Simulation summary

CaV$_2$O$_6$ (calcium metavanadate) (No. 15) was studied in r2SCAN meta-GGA, where its phonon cutoff frequency equals 1042 cm⁻¹, its ω$_{LO}$,max at Γ equals 1042 cm⁻¹, its phonon band centre equals 398 cm⁻¹, its equivalent Debye temperature for the first phonon frequency moment equals 763 K, its width of the largest phonon bandgap equals 74 cm⁻¹ and its zero-point vibrational energy equals 74.0 meV atom⁻¹.

Within r²SCAN+rVV10, HgCd2Te3 (Cc) is found to have a phonon cutoff frequency of 161 cm⁻¹, an ω$_{LO}$,max at Γ of 161 cm⁻¹, a phonon band centre of 95 cm⁻¹, an equivalent Debye temperature for the first phonon frequency moment of 183 K, a width of the largest phonon bandgap of 9 cm⁻¹ and a zero-point vibrational energy of 17.7 meV atom⁻¹.

Within r2SCAN meta-GGA, CsBrF$_6$ (cesium hexafluorobromate(V)) (No. 148) is found to have a phonon cutoff frequency of 592 cm⁻¹, an ω$_{LO}$,max at Γ of 589 cm⁻¹, a phonon band centre of 218 cm⁻¹, an equivalent Debye temperature for the first phonon frequency moment of 417 K, a width of the largest phonon bandgap of 171 cm⁻¹ and a zero-point vibrational energy of 40.5 meV atom⁻¹.

Within r2SCAN meta-GGA, Cd2 Hg1 O3 (No. 44) (remark: may be too low, without LO-TO splitting) is found to have a phonon cutoff frequency of 466 cm⁻¹.

Within r²SCAN+rVV10, Ag2 Si1 Te3 (No. 36) is found to have a phonon cutoff frequency of 386 cm⁻¹, an ω$_{LO}$,max at Γ of 378 cm⁻¹, a phonon band centre of 131 cm⁻¹, an equivalent Debye temperature for the first phonon frequency moment of 251 K, a width of the largest phonon bandgap of 118 cm⁻¹ and a zero-point vibrational energy of 24.3 meV atom⁻¹.

BaSr2CoO5 (I4/mcm) was studied in r²SCAN+U, where its phonon cutoff frequency equals 738 cm⁻¹, its phonon band centre equals 265 cm⁻¹, its equivalent Debye temperature for the first phonon frequency moment equals 509 K, its width of the largest phonon bandgap equals 241 cm⁻¹, its zero-point vibrational energy equals 49.3 meV atom⁻¹ and its constant-volume specific heat capacity at 298 K equals 0.422 J/g·K.

Within r2SCAN meta-GGA, B3 Fe5 (No. 140) is found to have a phonon cutoff frequency of 717 cm⁻¹, a phonon band centre of 350 cm⁻¹, an equivalent Debye temperature for the first phonon frequency moment of 671 K, a width of the largest phonon bandgap of 79 cm⁻¹, a zero-point vibrational energy of 65.1 meV atom⁻¹ and a constant-volume specific heat capacity at 298 K of 0.499 J/g·K.

Within r2SCAN meta-GGA, Fe3 N1 Pt1 (No. 221) is found to have a phonon cutoff frequency of 673 cm⁻¹, a phonon band centre of 246 cm⁻¹, an equivalent Debye temperature for the first phonon frequency moment of 472 K, a width of the largest phonon bandgap of 108 cm⁻¹, a zero-point vibrational energy of 45.7 meV atom⁻¹ and a constant-volume specific heat capacity at 298 K of 0.285 J/g·K.

Within r²SCAN+rVV10, C$_4$H$_6$O$_6$Zn (No. 14) is found to have a phonon cutoff frequency of 3219 cm⁻¹, an ω$_{LO}$,max at Γ of 3218 cm⁻¹, a phonon band centre of 979 cm⁻¹, an equivalent Debye temperature for the first phonon frequency moment of 1878 K, a width of the largest phonon bandgap of 1195 cm⁻¹ and a zero-point vibrational energy of 182.1 meV atom⁻¹.

Within r2SCAN meta-GGA, Ir1 Si1 Te1 (No. 14) is found to have a phonon cutoff frequency of 476 cm⁻¹, a phonon band centre of 216 cm⁻¹, an equivalent Debye temperature for the first phonon frequency moment of 414 K, a width of the largest phonon bandgap of 84 cm⁻¹, a zero-point vibrational energy of 40.1 meV atom⁻¹ and a constant-volume specific heat capacity at 298 K of 0.193 J/g·K.

Ag1 La1 Te2 (No. 14) was studied in r²SCAN+rVV10, where its phonon cutoff frequency equals 161 cm⁻¹, its ω$_{LO}$,max at Γ equals 161 cm⁻¹, its phonon band centre equals 95 cm⁻¹, its equivalent Debye temperature for the first phonon frequency moment equals 183 K, its width of the largest phonon bandgap equals 0 cm⁻¹ and its zero-point vibrational energy equals 17.7 meV atom⁻¹.

Ga1 Mg2 O6 V1 (No. 146) was studied in r2SCAN meta-GGA, where its phonon cutoff frequency equals 825 cm⁻¹, its ω$_{LO}$,max at Γ equals 825 cm⁻¹, its phonon band centre equals 400 cm⁻¹, its equivalent Debye temperature for the first phonon frequency moment equals 767 K, its width of the largest phonon bandgap equals 26 cm⁻¹ and its zero-point vibrational energy equals 74.4 meV atom⁻¹.

Cu2 S3 Si1 Te1 Zn1 (No. 8) was studied in r2SCAN meta-GGA, where its phonon cutoff frequency equals 501 cm⁻¹, its ω$_{LO}$,max at Γ equals 501 cm⁻¹, its phonon band centre equals 209 cm⁻¹, its equivalent Debye temperature for the first phonon frequency moment equals 401 K, its width of the largest phonon bandgap equals 85 cm⁻¹ and its zero-point vibrational energy equals 38.9 meV atom⁻¹.

L12 Cu3Al (Pm-3m) was studied in r2SCAN meta-GGA, where its phonon cutoff frequency equals 314 cm⁻¹, its phonon band centre equals 189 cm⁻¹, its equivalent Debye temperature for the first phonon frequency moment equals 362 K, its width of the largest phonon bandgap equals 40 cm⁻¹, its zero-point vibrational energy equals 35.1 meV atom⁻¹ and its constant-volume specific heat capacity at 298 K equals 0.425 J/g·K.

Within r2SCAN meta-GGA, TaMn2B4 (Immm) is found to have a phonon cutoff frequency of 823 cm⁻¹, a phonon band centre of 450 cm⁻¹, an equivalent Debye temperature for the first phonon frequency moment of 864 K, a width of the largest phonon bandgap of 120 cm⁻¹, a zero-point vibrational energy of 83.8 meV atom⁻¹ and a constant-volume specific heat capacity at 298 K of 0.353 J/g·K.

Ca2 O8 Sn3 (No. 12) was studied in r2SCAN meta-GGA, where its phonon cutoff frequency equals 661 cm⁻¹, its ω$_{LO}$,max at Γ equals 661 cm⁻¹, its phonon band centre equals 353 cm⁻¹, its equivalent Debye temperature for the first phonon frequency moment equals 678 K, its width of the largest phonon bandgap equals 0 cm⁻¹ and its zero-point vibrational energy equals 65.7 meV atom⁻¹.

Within r²SCAN+rVV10, Al1 P1 S1 Se3 (No. 1) is found to have a phonon cutoff frequency of 537 cm⁻¹, an ω$_{LO}$,max at Γ of 529 cm⁻¹, a phonon band centre of 227 cm⁻¹, an equivalent Debye temperature for the first phonon frequency moment of 436 K, a width of the largest phonon bandgap of 35 cm⁻¹ and a zero-point vibrational energy of 42.2 meV atom⁻¹.

Within r²SCAN+rVV10, GaAs (gallium monoarsenide) (No. 136) is found to have a phonon cutoff frequency of 302 cm⁻¹, an ω$_{LO}$,max at Γ of 302 cm⁻¹, a phonon band centre of 179 cm⁻¹, an equivalent Debye temperature for the first phonon frequency moment of 343 K, a width of the largest phonon bandgap of 0 cm⁻¹ and a zero-point vibrational energy of 33.2 meV atom⁻¹. In the lab, GaAs (F-43m) shows a Debye temperature of 344 K (0 K). In the lab, GaAs (zincblende, F-43m) shows a zone-centre LO phonon of 35.4 meV.

1T-zirconium(IV) telluride was studied in r²SCAN+rVV10 (remark: may be too low, without LO-TO splitting), where its phonon cutoff frequency equals 225 cm⁻¹.

Within r2SCAN meta-GGA, ZrS2 (P21/m) is found to have a phonon cutoff frequency of 373 cm⁻¹, an ω$_{LO}$,max at Γ of 372 cm⁻¹, a phonon band centre of 226 cm⁻¹, an equivalent Debye temperature for the first phonon frequency moment of 433 K, a width of the largest phonon bandgap of 20 cm⁻¹ and a zero-point vibrational energy of 42.0 meV atom⁻¹.

Chevrel-phase Mo$_3$Se$_4$ was studied in r2SCAN meta-GGA (remark: may be too low, without LO-TO splitting), where its phonon cutoff frequency equals 299 cm⁻¹.

Within r²SCAN+rVV10, FeC$_6$H$_2$O$_4$N$_2$·2H$_2$O (No. 2) is found to have a phonon cutoff frequency of 3529 cm⁻¹, an ω$_{LO}$,max at Γ of 3529 cm⁻¹, a phonon band centre of 951 cm⁻¹, an equivalent Debye temperature for the first phonon frequency moment of 1825 K, a width of the largest phonon bandgap of 1459 cm⁻¹ and a zero-point vibrational energy of 176.9 meV atom⁻¹.

Within r2SCAN meta-GGA, Ge1 O3 Sn1 (No. 15) is found to have a phonon cutoff frequency of 954 cm⁻¹, an ω$_{LO}$,max at Γ of 954 cm⁻¹, a phonon band centre of 336 cm⁻¹, an equivalent Debye temperature for the first phonon frequency moment of 645 K, a width of the largest phonon bandgap of 233 cm⁻¹ and a zero-point vibrational energy of 62.5 meV atom⁻¹.

Ba1 Cu1 O5 Ru1 (No. 2) was studied in r2SCAN meta-GGA (remark: has imaginary modes; may be too low, without LO-TO splitting), where its phonon cutoff frequency equals 700 cm⁻¹.